crystal & space group & theory & result \\
\hline
cubic K$_3$AsSe$_3$ & No. 198 & hybrid DFT (HSE06) & calculated VBM–CBM gap 3.00 eV \\
rhombohedral OsNa$_6$O$_6$ & No. 148 & DFT (r2SCAN) & V/N 12.7 Å³ per atom \\